compound & symmetry & case & method & result \\
\hline
Al₈C₃N₄ & Cm & neutral N monovacancy & r2SCAN meta-GGA & vacancy-induced Δμ_tot 0.40 Bohr magnetons \\
Re₂VC₂ & P6₃/mmc & - & r2SCAN meta-GGA & average volume per atom 10.6 Å³ per atom \\
yellow-phase RbSnI3 & Pnma & - & G0W0@r2SCAN (with r2SCAN's spin-orbit coupling added) & theoretical minimum direct band gap (G0W0+SOC) 1.68 eV; theoretical minimum direct gap minus fundamental gap from G0W0 with spin-orbit coupling 0.00 eV \\
Bi₆Sr₄O₁₃ & Amm2 & - & HSE06 hybrid DFT & formation energy -1.77 eV per atom \\